Crystal, Space group, Case, Theory, Remark, Result, experiment
SnSi₃Ge₄, Pmm2, "neutral point defect Sn_Ge (next to 2 Si and 2 Sn), 32-atom supercell, elemental reference states", PET-MAD-S 1.6 (machine-learned potential), -, formation energy 0.5 eV, -
rock-salt barium sulfide, -, -, PBE0@PBE, -, computed smallest direct gap 3.893 eV, "smallest direct gap 3.94 eV (NaCl type, single crystal, 2 K, direct gap at X point)"
Pt3Ag2Au, P4/mmm, -, PBE, doubtful, density of states within about 0.4 eV of the Fermi level 0.743 states/eV per atom, -
InScO₃, P3m1, -, r²SCAN, -, computed smallest direct gap 2.740 eV, -
Ni2AuAlSb2, R3m, -, MACE-MPA-0 (machine-learned potential), without LO-TO splitting, highest zone-center phonon frequency 232 cm-1, -
TaNbAsP, Imm2, "(0 1 0) face, film thickness 6.8 Å", RPBE, -, work function 4.5 eV, -
wurtzite aluminum nitride, -, -, PBE0@PBE, -, computed smallest direct gap 6.172 eV, "band gap 6.2 eV (wurtzite, 300 K, direct)"
HfZrTi₂O₈, I4̄, "neutral point defect Vac_Ti (site 1 of 2), 24 atoms per supercell", r²SCAN, -, net spin moment of the cell 4 μB; largest spin moment on one atom 0.711 μB, -
PbAs₂O₆, P3̄1m, -, PBEsol, -, volume 13 Å³/atom, -
Bi₂CoAlO₆, Pmm2, -, rev-vdW-DF2, not the ground state, computed gap between filled and empty levels 0.171 eV, -
C54 TiSi2, Fddd, "(001) surface, 6.4 Å film", PW91, -, density of states within about 0.2 eV of the Fermi level 0.882 states/eV per atom, -
AgCuAl₂, Imm2, -, PET-MAD-S 1.6 (machine-learned potential), -, formation energy 0.0 eV/atom, -
In₃GaScAlN₆, Cm, -, AM05, -, hole mass (harmonic mean over directions) 0.409 m_e; energy of mixing from In3GaAl2N6 and In3GaSc2N6 in the Cm structure -0.094 meV/atom, -
AgCuI₂, P2₁/m, "freestanding sheet, 2 layers thick", rSCAN, -, electron affinity 3.4 eV, -
SnGe, P6₃/mmc, "(112̄0) face, film thickness 6.2 Å", LDA, -, computed band gap 0.0 eV, -
CoCu, P6̄m2, "(112̄0) face, film thickness 3.7 Å", PET-OMat-S (machine-learned potential), -, surface energy 2.0 J/m2, -
Si₂CGe, P6₃mc, "(101̄0) face, film thickness 8.8 Å", PBE+D3(BJ), -, density of states within about 0.2 eV of the Fermi level 0.368 states/eV per atom, -
YSc₃Cu₄, Im3̄m, -, r²SCAN, -, volume 18 Å³/atom, -
Ga₂AlP₂As, Cm, -, PBE0@PBE, -, computed smallest direct gap 3.002 eV, -
In5AlAs4P2, Pmm2, -, PBEsol, -, formation energy -0.2 eV/atom, -
CaCdC2O6, R-3, -, PBEsol, -, volume 12 Å³/atom, -
Ga3PAsSb, P3m1, -, PBEsol, -, lattice constant a 4.062 Å; lattice constant c 9.958 Å, -
K₂PdAs₂, Cmcm, -, r²SCAN, -, shear modulus (Hill average) 12.47 GPa; Young's modulus (Hill average) 31.76 GPa; Poisson's ratio (Hill average) 0.273; longitudinal speed of sound in a polycrystal 3.190 km/s; transverse speed of sound in a polycrystal 1.781 km/s; elastic Debye temperature 193.8 K, -
WMoS₂Te₂, Pm, "freestanding sheet, 2 layers thick", PBE+D3(BJ), -, cleavage energy 0.6 J/m2, -